Calculated properties

- amorphous Si-O-C network in which 9% of the atoms are C and none are H (model stoichiometry Si42C10O64), reaction Si-O + H2O → Si-OH + H-O of one molecule with one Si-O bond, representative scissile bond of 1.63 Å, attacked Si center bearing 3 O and 1 C, departing O 2-fold coordinated by Si with a bond angle of 139°: r2SCAN on r2SCAN+rVV10 geometries (remark: the same calculation in r2SCAN+rVV10 missed its lab check on reaction energies; the glass is a bond-switching model; other bonds change too) reaction energy ΔE referenced to the isolated molecule and the bare glass, negative if favorable 0.55 eV
- bare (0001) face of alpha-phase Al2O3, etch step HBr(g) → Br (on 1 Al) + H (on 1 O) (HBr splitting its H-Br bond, starting over Al and O), surface area of 1.37 nm² per cell: r2SCAN+rVV10 (remark: not checked against measurements) energy of reaction, separated reactants to product -2.14 eV, overall reaction energy of the same dissociative step from non-interacting reactants to the most stable final state found (which may not be bonded as written) -2.25 eV
- the reaction RuO(tmm)* → Ru(tmm)* + O* on Ru(10-11), tmm: trimethylenemethane: optB88-vdW//rev-vdW-DF2 (remark: this method puts whole depositions too far uphill) ΔrE for separately adsorbed species -0.12 eV
- monoclinic HfO2(-111) with hydroxyl coverages of 2.3 OH/nm² (terminal) and 2.3 OH/nm² (bridging), reaction O-H* + SiCl4 → O-SiCl3* + HCl (first ligand exchange), A = 1.31 nm² per surface cell: rev-vdW-DF2//r2SCAN+rVV10 (remark: not checked against measurements) overall reaction energy, from separated reactants to separated products -1.05 eV, reaction energy to the adsorbed product state, referenced to the separated reactants, before desorption -1.37 eV, E_des of the gaseous product 0.31 eV
- the reaction CHCHC* → CCHC* + H* on Co(0001): optB88-vdW//rev-vdW-DF2 (remark: not checked against measurements) ΔrE for separately adsorbed species 0.15 eV
- clean Si(001)-(2×1) apart from the reaction site, reaction Ga(CH3)2* → GaCH3* + CH3* (decomposition of an adsorbed fragment; the group's CH3 moves to a surface Si atom that is three or more bonds from its site, and its Ga atom bonds to a surface Si atom that is two bonds from its site) at the two atoms of one dimer (Si-Ga(CH3)2 and Si-CH3), A = 2.36 nm² per surface cell: rev-vdW-DF2//r2SCAN+rVV10 (remark: not checked against measurements) reaction energy into the product at the optimal site identified -1.39 eV
- a-SiO2 surface covered with fluorine at 4.1 atoms/nm², reaction Ru(tmm)(CO)3 → Ru(tmm)(CO)2* + CO (Ru(tmm)(CO)3 = tricarbonyl(trimethylenemethane)ruthenium), A = 1.45 nm² per cell: HSE06-D3(BJ)//r2SCAN+rVV10 (remark: not checked against measurements; one patch of a glass that a learned potential made; the slab has a lower form) ΔE_rxn (separated reactants → adsorbed products) 1.08 eV, energy of the separated products relative to the separated reactants 1.24 eV, product desorption energy 0.17 eV
- MoCl5* → MoCl4* + Cl* on Mo(110) with 8.0 × 10¹⁴ Cl atoms/cm² present beforehand, in-plane cell area 1.12 nm²: optB88-vdW//rev-vdW-DF2 (remark: this method puts whole depositions too far uphill; the layer rearranges into a higher form than its reference, and a lower one may exist; an adsorbed state may be short-lived) ΔrE for separately adsorbed species -0.14 eV
- the reaction HN(CH3)2* → N(CH3)2* + H* on Si-terminated C54-TiSi2(111): RPBE//rev-vdW-DF2 (remark: not checked against measurements) ΔrE for separately adsorbed species 0.14 eV
- CH2CHCCH(a) → CH2CHCC(a) + H(a) on IrAl(110)-Al/Ir: r2SCAN+rVV10//rev-vdW-DF2 (remark: not checked against measurements) ΔrE for separately adsorbed species 0.53 eV
- clean (110) surface of tungsten, reaction [C6H5N]H* + Ta(NMe2)5 → [C6H5N]Ta(NMe2)4* + HNMe2 (Ta(NMe2)5 = pentakis(dimethylamido)tantalum) at a full inhibitor layer of aniline (bound by aniline → C6H6N* + ½ H2; 2.0 per nm²), A = 1.48 nm² per cell: optB88-vdW//r2SCAN+rVV10 (remark: not checked against measurements) ΔE_rxn (separated reactants → adsorbed products) -0.82 eV, energy of the separated products relative to the separated reactants -0.72 eV
- N2H4(ads) → NH2NH(ads) + H(ads) on ε-TaN(10-11) (N termination): rev-vdW-DF2 (remark: not checked against measurements) ΔrE for separately adsorbed species -1.47 eV
- the reaction C6H6* → CHCHCHCHCHCH* on Al-terminated γ-TiAl(110): r2SCAN+rVV10//rev-vdW-DF2 (remark: not checked against measurements; the slab's lower magnetic state isn't used) ΔrE for separately adsorbed species 0.36 eV
- the reaction RhF* → Rh* + F* on Rh(111) precovered with 4.0 I per nm², 1.01 nm² cell: rev-vdW-DF2 (remark: this method puts whole depositions too far uphill) ΔrE for separately adsorbed species 0.18 eV
- MgF2 (110), ligand transfer F* + Hacac → acac* + HF, which hands acac to a top Mg atom (originally bonded to 5 F), surface area of 1.58 nm² per cell: ωB97M-V//r2SCAN+rVV10 (remark: not checked against measurements; the product has a lower form) net reaction energy including product desorption, relative to the separated reactants 0.45 eV, desorption energy (E_des) of the gas-phase product 0.31 eV
- decomposition of adsorbed BH2N(C(CH3)(NCH3))(CH3) to adsorbed N,N'-dimethylacetamidinate and adsorbed BH2 over Ir(111), Me-amd: N,N'-dimethylacetamidinate: RPBE//rev-vdW-DF2 (remark: not checked against measurements; a bond is so stretched that an adsorbate may be little more than its pieces) ΔrE for separately adsorbed species -0.16 eV